Computed values

w-aluminum nitride, (B<sub>Al</sub> + Mg<sub>Al</sub>) complex, charge +1, spin 1, about Cs symmetry, nucleus: Al with 4 N at 1.87 to 1.91 Å, 6.03 Å from the atom with the most spin | DD-PBE0 on HSE06 geometries | quadrupole coupling eQVzz/h of ²⁷Al: 5.71 MHz | net spin on the atom (in its Voronoi cell): 0.000 electrons